Simulation summary

gaseous CClBr3, name: tribromochloromethane | B2GP-PLYP-D3(BJ)//ωB97X-D3(BJ) | vertical ionization energy 10.22 eV
TiO2(101) (anatase, clean surface), surface Ti atom (bonded to 5 O, and to Cl of the adsorbate; 0.7 Å below the adsorbate-free surface's top heavy atom) beside intact adsorbed MoO2Cl2, areal coverage of 0.86 per square nanometer | PBEsol ΔSCF on r2SCAN+rVV10 geometries (remark: its lab check passed, but had no case like this; partly dissociated, with a bond stretched by over 18%; its calibration, in a metal, may not carry over; less sure for a transition metal in a compound) | core-level Ti 2p3/2 binding energy (from the vacuum level of the adsorbate-free surface, calibrated to one measured line) 463.10 eV
reaction in water of the OH⁻ anion with the silicon nitride model compound Si(NH2)F2-NH2 to break the Si–N bond, associative pathway, 3 additional explicit waters, etchant concentration 1 mol/L | r2SCAN-D4/SMD//B3LYP-D4 (remark: this method missed its lab check) | Gibbs energy of the reactant complex relative to the separated reactants (25 °C) 30.0 kJ/mol | Gibbs energy of the first transition state relative to the separated reactants (Si-O forms and H transfer, 25 °C) 39.6 kJ/mol | Gibbs energy of the first intermediate relative to the separated reactants (adduct, 25 °C) -38.3 kJ/mol | Gibbs energy of the second transition state relative to the separated reactants (H transfer, 25 °C) -24.2 kJ/mol | Gibbs energy of the second intermediate relative to the separated reactants (adduct, 25 °C) -30.4 kJ/mol | Gibbs energy of the third transition state relative to the separated reactants (Si-N breaks and H transfer, 25 °C) -17.6 kJ/mol
amorphous InGaZnO4 (cooled at 270 K/ps), O atom (bonded to 1 In, 1 Ga and 1 Zn; 3.92 Å from the defect) at an O vacancy (charge 0; the missing O was bonded to 2 In and 2 Zn; nearest metals Zn at 1.5 Å, Zn at 1.9 Å, In at 1.9 Å, In at 2.4 Å and Ga at 3.5 Å) | HSE06 on r2SCAN geometries (remark: such values missed their lab check; a learned potential made the glass; the sign means little, as η is near 1) | quadrupole coupling C_Q of ¹⁷O -5.20 MHz